First-principles data

Compound; Space group; Case; Theory; Remark; Ionization energy [eV]; experimental value
(310) Sr4CaO5 surface; I4/m, #87; terminated by Sr4CaO5 over Sr4CaO5, from the bulk band edges; HSE06; -; 4.64; -
(10-1) C3H6N7NaO2 surface; C2/c, #15; terminated by a half-occupied layer of Na over N, from the bulk band edges; r2SCAN+rVV10; -; 6.54; -
BiNiO(AsO4); P-1, #2; (12-1) slab, terminated by O (out of 3 O) over Ni, BiO, As, O, 2 O (out of 3 O) and 3 O, from the bulk band edges; r2SCAN+U; -; 6.17; -
(0001) CoTiWO6 surface; P-31c, #163; terminated by a half-occupied layer of Co over 3 O, from the bulk band edges; r2SCAN+U; -; 6.94; -
(210) Zn2Ge3O8 surface; P4332, #212; terminated by O (out of 4 O) over O, a half-occupied layer of Zn, Ge2O3, 3 O (out of 4 O) and 2 Zn, from the bulk band edges; r²SCAN; -; 8.14; -
Cd2Zn2Te3Se; C2; (101) surface, ending in Cd2Zn2Te3Se over Cd2Zn2Te3Se, from the bulk band edges; HSE06; -; 5.77; -
alpha-SnS; Pnma; (101) surface, ending in Sn over Sn and S, from the bulk band edges; HSE06; -; 4.82; SnS (Pnma): ionisation energy = 4.71 eV (single crystal, 300 K, XPS)
Ca2Sb2O7; Imma; (110) surface, ending in half a plane of O over O and 2 O, from the bulk band edges; r²SCAN; -; 7.20; -
(001) RuSi2 surface; Cmce, #64; terminated by a half-occupied layer of Si over 2 Ru, from the bulk band edges; HSE06; -; 4.41; -
(100) Ba2MnTeO6 surface; Fm-3m, #225; terminated by a half-occupied layer of Ba over O, from the bulk band edges; HSE06; -; 3.51; -
(100) half-Heusler yttrium platinum antimonide surface; -; terminated by YSb over Pt, from the bulk band edges; r²SCAN; -; 3.40; -
(100) Cs2Bi2MnS5 surface; Pnma, #62; terminated by Cs over Cs and S, from the bulk band edges; HSE06; -; 2.88; -
(0001) KPrS2 surface; R-3m, #166; terminated by a half-occupied layer of K over S, from the bulk band edges; r2SCAN+rVV10; 4f levels left out; 2.57; -
(010) Y2ScCrS6 surface; P21/c, #14; terminated by S over S and Y, from the bulk band edges; HSE06; -; 6.44; -
CaWO4 (calcium wolframate); I41/amd, #141; (101) slab, terminated by Ca over 2 O, from the bulk band edges; r²SCAN; -; 6.69; -
(001) Mg2HgCdSe4 surface; I-42m, #121; terminated by Hg (out of HgCd) over 2 Se, from the bulk band edges; HSE06; -; 6.35; -
Rb3AsO4 (trirubidium arsenate); Pnma, #62; (010) slab, terminated by Rb over O, from the bulk band edges; HSE06; -; 5.09; -
(11-22) CaSiTeO6 surface; P312, #149; terminated by O over O, from the bulk band edges; HSE06; -; 8.92; -
(011) AgAuF5 surface; P-1, #2; terminated by F over F and AgAuF, from the bulk band edges; r²SCAN; -; 8.18; -
(110) SrRh2F11 surface; I4/mcm, #140; terminated by 4 F over Rh2F3 (out of Rh2F4) and 4 F, from the bulk band edges; r²SCAN; -; 8.79; -
BeGeAsP; Cc; (110) surface, ending in half a plane of As over Be, from the bulk band edges; HSE06; -; 5.09; -
ZnSnSb2 (zinc tin antimonide); I-42d, #122; (001) slab, terminated by a half-occupied layer of Sb over ZnSn, from the bulk band edges; HSE06; -; 4.77; -
K2NaAlP2; Ibam; (101) surface, ending in P over K2NaAl, from the bulk band edges; HSE06; -; 3.71; -
(101) CaCu2O4 surface; I41/a, #88; terminated by a half-occupied layer of Cu over Ca, from the bulk band edges; r²SCAN; -; 5.05; -